First-principles data

Experimentally, Ca3AlN3 (monoclinic, P21/c) has a density of 2.993 g/cm³ (single crystal, calculated from X-ray cell).
Task: estimate the r²SCAN result for Ca3AlN3 (space group P4/mmm, no. 123).
Answer: crystallographic density Dx 2.770 g/cm³, average nearest-neighbor distance 2.092 Å, a-axis lattice constant 3.547 Å, lattice constant c 9.019 Å and average distance from the Al site to its 2 nearest neighbors 1.747 Å